DFT results

| Crystal | Symmetry | Case | Theory | Result |
|---|---|---|---|---|
| TiSiO4 | C2, No. 5 | +2% biaxial strain in the (010) plane | WC | theoretical band gap 3.42 eV |
| ordered Hf0.75Zr0.25Se2 | P-42m, No. 111 | - | GGA-PBEsol | formation energy -1.06 eV per atom |
| Pb2SSe | P4/mmm | - | DFT-LDA | formation energy -0.55 eV per atom |
| HfTiW2Mo2 | Imm2 | - | DFT-LDA | density of states within about 0.2 eV of the Fermi level 0.496 states/eV per atom |
| InCu2Sb | Pmma, No. 51 | - | DFT-LDA | formation energy 0.07 eV per atom |
| Ga2InPAs2 | Imm2, No. 44 | -3% biaxial strain in the (001) plane | DFT-LDA | volume 22.5 Å³ per atom |
| NiPdPtCo | Cmmm, No. 65 | +0.5% uniaxial strain along [001] | GGA-PBE | density of states within about 0.2 eV of the Fermi level 1.262 states/eV per atom; spin polarisation near the Fermi level -62.22 %; largest spin moment on one atom 1.948 μB; energy relative to the unstrained cell 0.304 meV/atom; uniaxial stress, positive in tension 1.299 GPa |
| Zr3O | P6_322, No. 182 | -1.5% uniaxial strain along [11-20] | r²SCAN | density of states within about 0.2 eV of the Fermi level 0.616 states/eV per atom |